{"formula": "ordered K0.5Li1.5TlI1.5Br1.5", "sg": "Cm", "xc": "DFT-PBEsol", "average distance from Tl to its 6 nearest neighbors [angstrom]": 3.332, "average distance from K to its 6 nearest neighbors [angstrom]": 3.327}